Computed values

HSE06 + spin-orbit coupling gives the AlGaN (Al fraction 0.0625)/InAlN (In fraction 0.25) interface, coherently strained to (0001)-oriented GaN a theoretical E_g(Al₀.₀₆₂₅Ga₀.₉₃₇₅N) of 3.35 eV and a theoretical E_g(In₀.₂₅Al₀.₇₅N) of 3.57 eV.